First-principles data

near-interface In vacancy at Al2O3 on In-terminated InP(001), interface 1, upper (001) surface of InP, cation-terminated, adjoining Al2O3: site 1.2 Å within InP, bonded to 2 O + 2 P / HISS (remark: one site in one model; the defect moves or rebonds away from this site; includes a wider rearrangement of the stack; not converged with the cell's size; a charge may be bound only by the small cell; the same calculation in HSE06 missed its lab check) / effective correlation energy U (charge +2): -0.42 eV / effective correlation energy U (charge +1): 0.98 eV